Computed values

A surface Al atom (bonded to 9 Al, and to C of the adsorbate; 0.1 Å above the adsorbate-free surface's top heavy atom) beside reacted hexafluorobutadiene (split into 2 × F (on Al) and C4F4 (on Al)) on clean Al(111) (coverage 0.91 × 10¹⁴ cm⁻²) was studied in r²SCAN ΔSCF on r²SCAN+rVV10 geometries (remark: its lab check passed, but had no case like this; other products may be lower), where its BE(Al 2p3/2) relative to the Fermi edge with single-line experimental calibration equals 72.77 eV, its Al 2p3/2 binding energy shift relative to the substrate peak equals 0.12 eV, its ΔBE_initial(Al 2p3/2) vs. substrate peak equals 0.08 eV and its final-state component of the Al 2p3/2 CLS (referenced to the substrate line) equals 0.04 eV.
Within r²SCAN ΔSCF on r²SCAN+rVV10 geometries, a surface Al atom (bonded to 3 N, and to N of the adsorbate; level with the adsorbate-free surface's top heavy atom; one of 2 alike) beside the adsorbed product of the step N2H4 → NHNH2* + H* (N2H4 dissociates at a bond to H) on clean AlN(10-10) surface (coverage 1.08 × 10¹⁴ cm⁻²) (remark: its lab check passed, but had no case like this; its calibration, in a metal, may not carry over; the product may have lower forms) is found to have an Al 2p3/2 BE (vs. E_vac of the adsorbate-free surface, one-point calibration to experiment) of 77.82 eV.
Within HSE06 ΔSCF on r²SCAN+rVV10 geometries, a surface Al atom (bonded to 5 O, and to Cl of the adsorbate; 1.6 Å below the adsorbate-free surface's top heavy atom) beside reacted SiMe3Cl (split into C3H9Si (on O) and Cl (on Al)) on hydroxylated α-Al2O3(1-102), with 4.1 terminal OH and 4.1 bridging OH per nm² (coverage 0.82 per nm²) (remark: its lab check passed, but had no case like this; its calibration, in a metal, may not carry over; other products may be lower) is found to have an Al 2p3/2 BE (vs. E_vac of the adsorbate-free surface, one-point calibration to experiment) of 79.16 eV.